First-principles data

the first intermediate in the aqueous cleavage of the Si-O bond of Si(OH)3-OSn(OH)3 (a cluster model of a silicate of Sn) by H3PO4 (3 further explicit waters, etchant at 1 mol/L, associative path; at this point: adduct) was studied in ωB97M-V/SMD//B3LYP-D4, where its Si-O WBO (bond to leaving group) equals 0.73, its intrinsic atomic orbital partial charge on the central silicon atom equals 1.85 e and its IAO partial charge of the leaving oxygen atom equals -1.05 e.